Simulation summary

Within LAK on r2SCAN geometries, N-substituted 3C-SiC (F-43m) at a doping level of 1.8×10²¹ atoms/cm³ (3.7% of Si lattice positions) (periodic array of neutral dopants, at the undoped r2SCAN lattice, site symmetry 3m, no spin-orbit coupling) (remark: not checked against measurements; the valence band edge is ill-defined) is found to have a calculated average majority-spin in-gap impurity band energy relative to the VBM of 1.13 eV, a calculated offset from the valence band maximum to the bottom of the majority-spin in-gap dopant band of 0.69 eV, a calculated energy from the top of the valence band to the top of the majority-spin impurity band within the bandgap of 1.45 eV, an occupied fraction of the impurity-derived majority-spin gap states of 100 %, an in-gap IB weight on N (majority spin, ↑) of 36 % and a weight of the majority-spin in-gap impurity band on the neighbors of N of 35 %. The band of the bend of GeH bonded to three Ge (2 modes per cell) at the reacting site after the step Si2H6(g) → Si2H5* + H* (at neighbouring atoms of two dimers in one row (bare Ge and bare Ge)) on clean Ge(001)-(2×1) surface (2.6 nm² cell) was studied in GGA-PBEsol (remark: not checked against measurements; the product may have lower forms), where its integrated IR absorption intensity per cell, polarised along the surface normal equals 0.2 km/mol. Interstitial Ni in 2H-WSe2 (space group P63/mmc) (in the growth that favours it most, with chemical potentials relative to the elements of 0 eV for Ni) was studied in r2SCAN+rVV10 with HSE06 band edges (remark: a lower state may be missing; the defect may not keep this charge in a larger cell; not checked against measurements), where its formation energy at the VBM for charge state +2 equals 1.44 eV. Within PBEsol on HSE06 geometries, the model's 56 O atoms bonded to two Si in the amorphous SiO2 in a stack of SiO2-covered GaN(1-100) (remark: atoms' shifts narrowly missed their lab check; one small model of the interface) is found to have a mean initial-state O 1s core-level shift (CLS), referenced to the average BE inside the a-SiO2 of 0.08 eV, a minimum O 1s binding-energy shift in the initial-state approximation, referenced to the mean line inside the amorphous SiO2 layer of -0.41 eV and a highest initial-state contribution to the oxygen 1s binding-energy shift relative to the mean line inside the a-SiO2 of 0.54 eV.